compound & case & theory & remark & ¹⁷O quadrupolar coupling constant C_Q [MHz] \\
\hline
amorphous InGaZnO$_{4}$ quenched at 270 K/ps & O atom (bonded to 1 In and 2 Zn; 3.41 Å from the defect) at an O vacancy holding one H (charge -1; as H on metal; the missing O was bonded to 1 In, 1 Ga and 2 Zn; nearest metals Ga at 1.9 Å, Zn at 2.4 Å, Zn at 2.5 Å, In at 2.9 Å and Ga at 3.4 Å) & HSE06 on r²SCAN geometries & such values missed their lab check; a learned potential made the glass; it may ionize in a larger cell; metals trap two of the electrons, and in HSE06 such forms are almost never as stable as charge +1 & 4.93 \\